Calculated properties

gas-phase dissociative electron attachment e⁻ + GeMe(NH2)2 → GeMe(NH2)⁻ + NH2 / PBE0-D3(BJ)//ωB97X-D3(BJ) (remark: not checked against measurements) / thermochemical threshold energy at 0 K 1.91 eV
monoclinic HfO2 (space group P21/c) with cerium at a cation fraction of 12.5% filling one adjacent cation plane after another, the planes being normal to the polar phase's a axis, variable-cell relaxation to zero stress, Hf28Ce4O64 supercell / r²SCAN (remark: not checked against measurements) / energy relative to the polar Pca21 phase -40.0 meV per formula unit
the reaction CH3CH2CH2CH* → CH3CH2CH2C* + H* on Co/Si-terminated CoSi(100) / harmonic transition-state theory on optB88-vdW//rev-vdW-DF2 (remark: the same calculation in rev-vdW-DF2 missed its lab check on barriers) / log10 of the forward rate constant in s⁻¹ (200 °C) 6.9 / log10 of the forward rate constant in s⁻¹ (300 °C) 8.0 / log10 of the forward rate constant in s⁻¹ (400 °C) 8.8 / log10 of the backward rate constant in s⁻¹ (300 °C, per site at unit coverages) 9.3
the gas-phase dissociative electron attachment e⁻ + ZrF2Cl → ZrF2 + Cl⁻ / r2SCAN-D4//ωB97X-D3(BJ) (remark: not checked against measurements; a ground state's spin is unsure) / thermochemical threshold energy at 0 K 1.81 eV
Al(NMe2)3 adsorbed on bare Mo(110), intact molecule, surface coverage 0.89 nm^-2 / r2SCAN+rVV10 / shortest bond from adsorbate Al to surface Mo 2.65 Å / shortest bond from adsorbate N to surface Mo 2.37 Å / largest change in Al-N bond length on adsorption 0.144 Å / largest change in C-N bond length on adsorption 0.024 Å / largest change in C-H bond length on adsorption 0.010 Å
Ni(CO) adsorbed on Al/Ni-terminated NiAl(110) / r2SCAN+rVV10//rev-vdW-DF2 (remark: the same calculation in rev-vdW-DF2 missed its lab check) / formation energy (against Ni(s), CH4(g), H2O(g) and H2(g)) 2.36 eV
gaseous WF4Cl⁻, triplet, anion of: chlorotetrafluorotungsten / ωB97M-V//ωB97X-D3(BJ) (remark: the singlet is spin-contaminated, so the true gap is probably about twice this) / electronic energy of the singlet relative to the triplet 0.44 eV
monoclinic hafnium(IV) oxide, Hf-site Li (Li_Hf), lowest-energy structure taken separately for each charge / HSE06 (remark: not checked against measurements) / relaxation volume (charge -3, Fermi level at the valence band top) 5.6 Å³ / relaxation volume (charge -3, Fermi level at the conduction band bottom) 5.4 Å³ / slope of the formation energy with tensile biaxial strain in the (001) plane (charge -3, Fermi level at the valence band top) -169 meV/% / slope of the formation energy with tensile strain under uniaxial stress along [100] (charge -3, Fermi level at the valence band top) -144 meV/%
clean TiN(100), reaction Mo(MeCp)(CO)2(NO) → O* + C8H7MoNO2* (Mo(MeCp)(CO)2(NO) = dicarbonyl(methylcyclopentadienyl)(nitrosyl)molybdenum) at a full inhibitor layer of acetic acid (bound by AcOH → C2H3O2* + ½ H2; 5.6 per nm²), lateral cell area 1.78 nm², under 10 Pa of gas / transition-state theory on optB88-vdW//r2SCAN+rVV10 (remark: not checked against measurements; from a constrained structure, not a true saddle; the top may be a constrained point on the way into the layer; with estimated vibrations) / log10 of the rate constant of the reaction from the adsorbed state in s⁻¹ (250 °C) -24.8
amorphous SiO2 with 4.1 OH per nm², band of the antisymmetric Si-C stretch of CH3 bonded to Si (mixed with the rock of CH3 bonded to Si; skeletal bend at Si bonded to two C, N and O; one mode per cell) at the reacting site after the step O-H* + SiMe3(NMe2) → O-SiMe2(NMe2)* + CH4, 1.5 nm² cell / rev-vdW-DF2 (remark: such values missed their lab check in r2SCAN+rVV10; one small patch, and a learned potential made the glass; the product may have lower forms) / harmonic wavenumber 792 cm-1
O-deficient site (V_O) with 2 H added, close to the a-Al2O3/a-In3GaZn2O8 interface, 6.7 Å from interface 2 on the amorphous In3GaZn2O8 side / r²SCAN (remark: one site in one model; the defect moves or rebonds away from this site; a lower structure may be missing; the passivant doesn't stay bonded at the defect; an unsure charge correction; not checked against measurements) / passivation reaction energy (negative if exothermic) exchanging atoms with H2 molecules (Fermi level at mid-gap of amorphous In3GaZn2O8) -2.25 eV
SiBr3(a) → SiBr2(a) + Br(a) on the Si-terminated (10-12) face of NbSi2 / r2SCAN+rVV10//rev-vdW-DF2 (remark: the same calculation in rev-vdW-DF2 missed its lab check; no saddle was found on the path) / energy of the proposed path's top above the adsorbed reactant 0.11 eV